First-principles data

AlCl3 adsorbed on bare Nb(110), coverage 0.81 per nm², intact
functional: r²SCAN+rVV10
remark: at best metastable, as a reacted form is lower in r2SCAN+rVV10
closest bonding distance of adsorbate Al to surface Nb: 2.73 Å
closest bonding distance of adsorbate Cl to surface Nb: 2.76 Å
maximum change in Al–Cl bond length upon adsorption: 0.156 Å